r2SCAN+U+rVV10 shifted to the HSE06 gap gives CsYVCl6 (space group P312) an ordinary refractive index at 589 nm of 1.68 and a refractive index for 589 nm light polarised parallel to the c-axis of 1.66. r2SCAN+rVV10 shifted to the HSE06 gap predicts that C4H8BF4N5 (space group #2) has a real part of the refractive index at 589 nm with the electric field 48° off the b axis of 1.42, a n at 589 nm along the indicatrix axis 15° from the crystallographic c axis of 1.64 and an index of refraction at 32° to the a-axis for a wavelength of 589 nm of 1.79. r2SCAN shifted to the HSE06 gap gives ordered Mg2Sn0.5Ge0.5 (space group #123) an ordinary refractive index at 589 nm of 5.18 and a refractive index for 589 nm light polarised parallel to the c-axis of 5.09. r2SCAN shifted to the HSE06 gap gives NaCdInF6 (space group P42nm) an ordinary refractive index at 589 nm of 1.46 and a refractive index for 589 nm light polarised parallel to the c-axis of 1.48. r2SCAN+U shifted to the HSE06 gap predicts that K1 O4 Ra1 U1 (space group #107) has an ordinary refractive index at 589 nm of 1.90 and a refractive index for 589 nm light polarised parallel to the c-axis of 1.97. r2SCAN shifted to the HSE06 gap gives NaSr3SbO6 (space group R-3c) an ordinary refractive index at 589 nm of 1.83 and a refractive index for 589 nm light polarised parallel to the c-axis of 1.82. r2SCAN+rVV10 shifted to the HSE06 gap predicts that Ba1 Li1 S4 Ta1 (space group #11) has an index of refraction at 30° to the a-axis for a wavelength of 589 nm of 2.39, a refractive index nb at 589 nm of 2.44 and a n at 589 nm along the indicatrix axis 46° from the crystallographic c axis of 2.52. r2SCAN shifted to the HSE06 gap+SOC gives Bi1 N1 Sr4 Te1 (space group #63) a refractive index n along [100] at λ = 589 nm of 3.07, a refractive index nb at 589 nm of 3.08 and a refractive index for 589 nm light polarised parallel to the c-axis of 3.02. r2SCAN shifted to the HSE06 gap predicts that S4 Sc2 Ti1 (space group #12) has a real part of the refractive index at 589 nm with the electric field 31° off the b axis of 2.63, an index of refraction at 31° to the a-axis for a wavelength of 589 nm of 3.95 and a refractive index at 589 nm approximately along c* of 2.97. r2SCAN+U shifted to the HSE06 gap gives Ti2VO2(PO4)2 (space group P21/c) an index of refraction at 13° to the a-axis for a wavelength of 589 nm of 2.47, a refractive index nb at 589 nm of 2.37 and a n at 589 nm along the indicatrix axis 42° from the crystallographic c axis of 2.57. r2SCAN shifted to the HSE06 gap gives Ag1 As2 Au1 Na4 (space group #12) a refractive index along c* at a wavelength of 589 nm of 2.27, a refractive index nb at 589 nm of 3.08 and a refractive index n along [100] at λ = 589 nm of 4.25. r2SCAN shifted to the HSE06 gap gives Mn1 S3 Sc1 Tl1 (space group #63) a refractive index n along [100] at λ = 589 nm of 2.87, a refractive index nb at 589 nm of 2.72 and a refractive index for 589 nm light polarised parallel to the c-axis of 2.91. r2SCAN+rVV10 shifted to the HSE06 gap gives Ni1 O8 Pt3 (space group #166) an ordinary refractive index at 589 nm of 3.82 and a refractive index for 589 nm light polarised parallel to the c-axis of 2.40. r2SCAN shifted to the HSE06 gap predicts that Gd4 O4 Se4 Zr1 (space group #12) has a n at 589 nm along the indicatrix axis 3° from the crystallographic c axis of 2.47, a refractive index at 589 nm nearly normal to the bc plane of 2.84 and a refractive index nb at 589 nm of 3.18. r2SCAN shifted to the HSE06 gap gives Cs1 H5 K2 Zn1 (space group #140) an ordinary refractive index at 589 nm of 1.74 and a refractive index for 589 nm light polarised parallel to the c-axis of 1.77. r2SCAN+rVV10 shifted to the HSE06 gap gives Rb3 Te6 Tl1 U2 (space group #12) a n at 589 nm along the indicatrix axis 30° from the crystallographic c axis of 2.60, a real part of the refractive index at 589 nm with the electric field 13° off the b axis of 3.03 and an index of refraction at 46° to the a-axis for a wavelength of 589 nm of 3.12. r2SCAN shifted to the HSE06 gap predicts that Ba1 Na1 O9 P3 (space group #19) has a refractive index n along [100] at λ = 589 nm of 1.59, a refractive index nb at 589 nm of 1.58 and a refractive index for 589 nm light polarised parallel to the c-axis of 1.59. r2SCAN+U shifted to the HSE06 gap gives Mo1 Na1 O8 P2 (space group #19) a refractive index n along [100] at λ = 589 nm of 1.77, a refractive index nb at 589 nm of 1.87 and a refractive index for 589 nm light polarised parallel to the c-axis of 1.78. r2SCAN+rVV10 shifted to the HSE06 gap gives BaNpCl6 (space group R-3) an ordinary refractive index at 589 nm of 1.77 and a refractive index for 589 nm light polarised parallel to the c-axis of 1.76. r2SCAN shifted to the HSE06 gap gives ordered Rb1.5Li0.5CrO4 (space group #164) an ordinary refractive index at 589 nm of 1.92 and a refractive index for 589 nm light polarised parallel to the c-axis of 1.95. r2SCAN+U shifted to the HSE06 gap gives F6 Pu1 V1 (space group #2) an index of refraction at 34° to the a-axis for a wavelength of 589 nm of 1.57, a real part of the refractive index at 589 nm with the electric field 43° off the b axis of 1.67 and a real part of the refractive index at 589 nm with the electric field 47° off the b axis of 1.74. r2SCAN shifted to the HSE06 gap predicts that Sr2Pb2EuCu3O8 (space group P4/mmm) has an ordinary refractive index at 589 nm of 3.38 and a refractive index for 589 nm light polarised parallel to the c-axis of 2.70. r2SCAN shifted to the HSE06 gap predicts that Ba2Ga2O5 (space group Imma) has a refractive index n along [100] at λ = 589 nm of 2.02, a refractive index nb at 589 nm of 2.07 and a refractive index for 589 nm light polarised parallel to the c-axis of 2.03. r2SCAN shifted to the HSE06 gap gives Cu2 Fe1 Se4 Sn1 (space group #121) an ordinary refractive index at 589 nm of 3.00 and a refractive index for 589 nm light polarised parallel to the c-axis of 3.78. r2SCAN+rVV10 shifted to the HSE06 gap gives Y2Te3 (space group C2/m) a n at 589 nm along the indicatrix axis 13° from the crystallographic c axis of 3.48, a refractive index nb at 589 nm of 3.55 and an index of refraction at 33° to the a-axis for a wavelength of 589 nm of 3.62. r2SCAN+U shifted to the HSE06 gap gives TlAlVF6 (space group Imma) a refractive index n along [100] at λ = 589 nm of 1.62, a refractive index nb at 589 nm of 1.62 and a refractive index for 589 nm light polarised parallel to the c-axis of 1.63. r2SCAN+U shifted to the HSE06 gap predicts that Cr1 F6 Tl2 (space group #164) has an ordinary refractive index at 589 nm of 1.89 and a refractive index for 589 nm light polarised parallel to the c-axis of 1.86. r2SCAN+rVV10 shifted to the HSE06 gap gives S1 Se1 Si1 (space group #65) a refractive index n along [100] at λ = 589 nm of 2.41, a refractive index nb at 589 nm of 2.18 and a refractive index for 589 nm light polarised parallel to the c-axis of 2.50. r2SCAN shifted to the HSE06 gap+SOC predicts that La1 Sc3 Te6 (space group #11) has a refractive index nb at 589 nm of 3.91, an index of refraction at 47° to the a-axis for a wavelength of 589 nm of 3.92 and a n at 589 nm along the indicatrix axis 28° from the crystallographic c axis of 4.19. r2SCAN+U shifted to the HSE06 gap predicts that Ag1 Au1 Mn1 O4 (space group #74) has a refractive index n along [100] at λ = 589 nm of 3.77, a refractive index nb at 589 nm of 3.26 and a refractive index for 589 nm light polarised parallel to the c-axis of 3.73. r2SCAN+rVV10 shifted to the HSE06 gap predicts that ordered ZrBr1.5Cl0.5 (space group #31) has a refractive index n along [100] at λ = 589 nm of 3.11, a refractive index nb at 589 nm of 3.29 and a refractive index for 589 nm light polarised parallel to the c-axis of 2.37. r2SCAN shifted to the HSE06 gap gives Cu1 P3 Sr2 Zn2 (space group #194) an ordinary refractive index at 589 nm of 3.63 and a refractive index for 589 nm light polarised parallel to the c-axis of 3.35.